compound, space group, case, functional, remark, result
Ti2N, P42/mnm, "interstitial P, P takes a site of N and pushes that atom out, under 1 bar of P2, if no compound forms", DFT-r2SCAN, "not checked against measurements; the lowest interstitial has a host atom off its site, which may take a high barrier to reach; in the undisturbed crystal it would dissolve less, bind to vacancies more strongly and perhaps move faster; beyond the dilute limit, so only a formal value", log₁₀ solubility of P (P/host atomic ratio) at 100 °C -0.3
VSi2, "P6_222, No. 180", "interstitial phosphorus atom (P_i), p(PH3) = p(H2) = 1 bar, assuming no compound formation", DFT-r2SCAN, not checked against measurements, log₁₀ solubility of P (P/host atomic ratio) at 100 °C -53.8; log₁₀ solubility of P (P/host atomic ratio) at 400 °C -29.9; log₁₀ solubility of P (P/host atomic ratio) at 800 °C -18.6